compound & space group & functional & result \\
\hline
CaNi5 & Imma & r2SCAN meta-GGA & electron occupation of the 3d subshell per nickel atom 8.9; occupied Ni 3d band center relative to the Fermi level -1.90 eV \\
Au$_2$In$_4$Sr$_3$ & C2/m, #12 & r2SCAN meta-GGA & minimum Au–In interatomic distance 2.84 Å; minimum Sr–Au interatomic distance 3.30 Å; minimum Sr–In interatomic distance 3.30 Å \\